- [Zr(C6H5O7)(OH)(H2O)4] (solvent: water), square antiprismatic, singlet, ligand bound by 1 alcohol O and 2 carboxyl O, protonated at carboxyl O; ligand, in any protonation state: citrate: ωB97M-V/SMD//B3LYP-D4 with no outer waters Wiberg bond order from Zr to the ligand's alcohol O 0.69, lowest Zr–O(carboxyl) Wiberg bond index 0.44, Zr–O(ligand carboxyl) Wiberg bond order (max.) 0.45, zirconium–hydroxo Wiberg bond order (WBO) 0.79, Zr–O_w Wiberg bond index (min) 0.28, largest Wiberg index between zirconium and any aqua ligand 0.33